| crystal | symmetry | case | method | remark | result |
|---|---|---|---|---|---|
| rhombohedral germanium monoselenide | - | - | r²SCAN+rVV10 | - | magnetization M 0.00 μ_B/atom |
| ordered In$_{1.5}$Ga$_{0.5}$O$_3$ | R$\bar{3}$ | - | Slack's formula on r²SCAN's elastic constants | - | lattice thermal conductivity at 300 K from the Slack model 4.3 W m⁻¹ K⁻¹ |
| TbIrIn | P-62m | - | r2SCAN meta-GGA | - | mean atomic volume 21.3 Å³/atom |
| Tl$_2$Ti$_4$(NO$_4$)(PO$_4$)$_5$ | C2 | - | HSE06 hybrid DFT | - | mean atomic volume 12.8 Å³/atom |
| Sc$_5$Te$_2$ | Cmcm | - | r²SCAN+rVV10 | the magnetic order is undecided | maximum local magnetic moment 0.46 Bohr magnetons; saturation magnetization 0.08 T; abs(P(E$_F$)) 6 %; magnetic energy difference ΔE = E$_{other}$ − E$_{FM}$ (lowest-energy other order) 0.0 meV per magnetic atom |
| ordered CdSnSb$_{0.5}$P$_{1.5}$ | C2 | - | r²SCAN+rVV10 | - | crystallographic density D$_x$ 5.16 g/cm³; formation energy with respect to competing phases 25 meV atom⁻¹; cohesive energy (E$_{coh}$) 2.99 eV/atom |
| Y$_6$WO$_{12}$ | R$\bar{3}$ | - | r2SCAN meta-GGA | - | G-modulus 73 GPa; modulus of elasticity in tension 190 GPa |
| In3AsSe6 | P-1 | - | HSE06 hybrid DFT | - | theoretical smallest direct gap 1.95 eV; theoretical band gap with SOC 1.40 eV |
| Co$_2$SbO$_6$ | P$\bar{3}$1m | - | r²SCAN+rVV10 | - | incompressibility 258 GPa |
| ordered Hf$_{1.5}$Zr$_{0.5}$C | R$\bar{3}$m | isolated I solute atom | r2SCAN meta-GGA | - | solution energy of I on the C site 3.58 eV; heat of solution of iodine on the carbon sublattice at the solubility limit 5.16 eV; ΔV per I-for-C substitution 19.6 Å3 |
| LiBaSb | P6$_3$/mmc | - | HSE06 hybrid DFT | - | theoretical smallest direct gap 1.46 eV; theoretical band gap with SOC 1.08 eV |
| Sc$_8$C$_5$ (20$\bar{1}$) surface | C2/m | - | r²SCAN+rVV10 | - | surface energy per unit area 1.38 J/m² |
| CdInPS | R3m | - | r²SCAN+rVV10 | - | crystallographic density D$_x$ 4.77 g/cm³; formation energy with respect to competing phases 11 meV atom⁻¹; cohesive energy (E$_{coh}$) 3.20 eV/atom |
| Ti$_2$AuAl | I4/mmm | - | r2SCAN meta-GGA | - | magnetization M 0.56 μ_B/atom |
| B2 ScAl | - | - | r2SCAN meta-GGA | - | magnetization M 0.00 μ_B/atom |
| FeCo3B4 | Pm | (012) surface | RPBE | on the FeCoB2 side of (012), next to Fe | dissociation barrier of adsorbed H$_2$ (RPBE) 0.17 eV; E$_{TS}$ for H$_2$ dissociation in RPBE -0.01 eV |
| SrMg$_{15}$Te$_8$S$_8$ (011) surface | C2 | - | r2SCAN meta-GGA | - | surface energy per unit area 0.47 J/m² |
| ordered Ga$_{0.5}$Al$_{0.5}$As$_{0.5}$P$_{0.5}$ | I2$_1$2$_1$2$_1$ | - | r2SCAN meta-GGA | - | electronic dielectric permittivity ε$_{el}$ (r2SCAN meta-GGA) 9.01 |
| NiAuSb$_4$ | P2$_1$/c | - | r2SCAN meta-GGA | - | incompressibility 89 GPa |
| Hf$_5$NiSn$_3$ | P6$_3$/mcm | - | DFT-LDA | - | magnetization M 0.00 μ_B/atom |
| BaMg5Tl2 | Immm | interstitial H | r2SCAN meta-GGA | - | ΔM$_{tot}$ of the cell on adding one H atom 0.00 Bohr magnetons |
| Li$_8$NbO$_6$ | P$\bar{1}$ | - | r2SCAN meta-GGA | - | theoretical E$_g$ 0.70 eV |
| Cu$_{15}$Mg$_8$Ge$_8$TaTe$_{32}$ | I$\bar{4}$ | - | r²SCAN+rVV10 | - | E$_f$ -0.27 eV/atom |
| Tb$_2$FeRuSi$_2$ | P$\bar{4}$m2 | - | r²SCAN+rVV10 | - | E$_f$ -0.71 eV/atom |
| potassium sulphide (K$_2$S) | P6$_3$/mmc | - | HSE06 hybrid DFT | - | theoretical smallest direct gap 3.24 eV |
| Mn$_5$Ga$_2$Si | C2/m | - | r2SCAN meta-GGA | - | mean atomic volume 12.9 Å³/atom |
| βII-lithium zinc silicate | - | - | HSE06 hybrid DFT | - | magnetization M 0.00 μ_B/atom |
| perovskite SrIrO3 | Pnma | double counting: following, kelvin: 600 | r²SCAN+DMFT at 600 K | - | smaller of the magnetic-ion shares of the valence and conduction band edge states in DMFT, taken as 0 when no gap exists or a wide band sets it 0.00 % |
| tetragonal Nb$_5$Ge$_3$ | - | - | r2SCAN meta-GGA | - | elongation ratio of the Wulff shape 1; equilibrium crystal shape (ECS) flatness 1.17; percentage of total facet area from the dominant form in the equilibrium morphology 31.7 %; Wulff-averaged surface energy 2.09 J/m²; formation energy ΔE$_f$ for a 5 nm crystallite -0.273 eV/atom; sphericity Ψ of the equilibrium particle shape 0.97 |
| NaBa4Al2B8O18Br3 | P42nm | - | DD-r²SCANH with spin-orbit coupling | - | bandgap difference (lowest direct − fundamental, DD-r2SCANH) 0.00 eV |
| La$_3$Si$_2$O | Cmmm | - | r²SCAN+rVV10 | - | magnetization M 0.11 μ_B/atom |
| Bi6MoO12 | R-3 | interstitial Zn | the study of a defect (r²SCAN, against HSE06's band edges, with one trapped carrier's self-interaction removed) | - | defect formation energy E$_f$ (E$_F$ at midgap, most favorable chemical potentials) -0.10 eV; ΔE$_f$ of the interstitial (E$_F$ at mid-gap, μ of the pure element) -1.23 eV |